Neutral tin on the hafnium site in Sn2Hf2S7Se [Cm] (24-atom cell, from the pure elements) was studied in LAK (remark: doubtful: it includes the strain energy of another functional's geometry), where its defect formation energy equals 3.79 eV.